{"formula": "MnP-type WP", "xc": "HISS", "N(E) within ~0.2 eV of E_F [states/eV per atom]": 0.252}
{"formula": "LaPdAs", "sg": "P63/mmc", "xc": "r2SCAN meta-GGA", "N(E) within ~0.2 eV of E_F [states/eV per atom]": 0.293}